Computed values

formula & space group & system & method & remark & result \\
\hline
CoIrAl2 & P4/mmm, tetragonal & - & DFT (PBE) & doubtful: it includes the strain energy of another functional's geometry & heat of formation -0.72 eV per atom \\
Co3SiGe & P-6m2, hexagonal & 1/1 superlattice & DFT (PBEsol) & - & heat of formation -0.25 eV per atom \\
gallium selenide (GaSe) & - & sheet, parallel-stacked bilayer, Se on top of Se & DFT-LDA & - & conduction band minimum below the vacuum level 4.05 eV \\
VGeSe4 & P-3m1, trigonal & 1/1 superlattice & PBE+D3(BJ) & doubtful: the average over energy may be far from the value at the Fermi level itself, and can even change the other way & density of states within about 0.4 eV of the Fermi energy 0.503 states/eV per atom \\